Computed values

PBEsol run on α-cristobalite SiO2(101) with 4.9 NH2 per nm², band of the C-H stretch of CH2 bonded to C and N (mixed with the antisymmetric C-H stretch of CH3 bonded to C; the higher in wavenumber of 2 such; one mode per cell) at the reacting site after the step N-H* + Hf(NEtMe)4 → N-Hf(NEtMe)3* + HNEtMe, 1.6 nm² cell (remark: one of several forms of this termination; the product may have lower forms) finished: d_avg of the bonds involved in the stretching mode = 1.105 Å